Simulation summary

Q: What does optB88-vdW//rev-vdW-DF2 give for adsorbed CH3C(CH3)O on the Al-terminated γ-TiAl(110) surface (remark: the same calculation in rev-vdW-DF2 missed its lab check)?
A: The E_ads (negative if bound) is -1.70 eV and the formation energy referenced to gas-phase CH4, H2O and H2 is 1.11 eV.

Task: estimate the DFT (r2SCAN) result for the F-43m SiGe host with boron incorporated at 3.12% of the germanium lattice positions (7.3×10²⁰ cm⁻³) (ordered alloy phase, periodic dopants in the neutral charge state, undoped r2SCAN lattice vectors, spin-orbit effects omitted) (remark: the same calculation in HSE06 missed its lab check).
Answer: optical hole mass with EF shifted rigidly in the undoped host bands to give the same hole count 0.317 m_e and unscreened plasma frequency ħω_p (rigid-band model of the undoped host, same hole density) 1.78 eV

Task: estimate the harmonic transition-state theory on RPBE//rev-vdW-DF2 result for the reaction ZrCl2* → ZrCl* + Cl* on Si-terminated ZrSi2(021) (axes c < a < b) (remark: the barrier may be too low, as DFT didn't follow the whole path).
Answer: log₁₀ of the forward rate constant kf (s⁻¹) at 200 °C 6.4, log₁₀ of the forward rate constant kf (s⁻¹) at 300 °C 7.5, log₁₀ of the forward rate constant kf (s⁻¹) at 400 °C 8.3 and base-10 logarithm of the per-site reverse rate constant in s⁻¹ at 300 °C and unit coverages 7.6

Q: What does ωB97M-V//ωB97X-D3(BJ) give for gaseous As(CF3)3 (name: tris(trifluoromethyl)arsine)?
A: The cation relaxation energy (E_relaxed − E_neutral geometry) is -0.82 eV.

Task: estimate the PBEsol + transition-state theory with r2SCAN vibrations result for Zr3Al [Pm-3m] (stoichiometric compound) (remark: the same calculation in r2SCAN missed its lab check on diffusion in compounds; leaves out a mechanism that could be faster; a lower path may exist).
Answer: Arrhenius activation energy of the Al net-transport diffusion coefficient (not the tracer one) at 300 °C 3.97 eV, log10 of the mass-transport (non-tracer) diffusion coefficient of Al in cm²/s at 100 °C -52.7, log10 of the mass-transport (non-tracer) diffusion coefficient of Al in cm²/s at 300 °C -34.0 and log10 of the mass-transport (non-tracer) diffusion coefficient of Al in cm²/s at 400 °C -28.8

Q: What does DFT-LDA give for Ca-Ti co-doped wurtzite AlN with 16.7% Ca and 16.7% Ti on the cation sites (unstressed, one Al32Ca8Ti8N48 SQS, uniform polarity inversion across the flat-layer hexagonal state) (remark: not checked against measurements)?
A: The barrier height for polarization switching is 120.6 meV per formula unit, the energy of the polarization-reversed state with respect to the starting state, for a fixed dopant arrangement is -5.8 meV per formula unit and the spontaneous polarization Ps (half the switched charge along c) is 119.0 μC cm⁻².

Task: estimate the r2SCAN-D4//ωB97X-D3(BJ) result for gaseous Ir(C2H4) (name: (ethylene)iridium) (remark: not checked against measurements).
Answer: first vertical ionization energy 7.55 eV, IP_ad 7.56 eV and vertical EA 0.69 eV

Task: estimate the optB86b-vdW result for Bernal-stacked bilayer BN in the parallel Ab Bc configuration (layers pressed together at 1 GPa, registry given from bottom to top, anions as capital letters) (remark: not checked against measurements).
Answer: change in electrostatic potential from the bottom vacuum to the top vacuum 170.7 mV, interlayer shear mode of rigid layers 40.5 1/cm, layer-breathing mode (LBM) frequency for rigid layers 102.3 1/cm and change in average atomic-site electrostatic potential from the bottom layer to the top layer 165.6 mV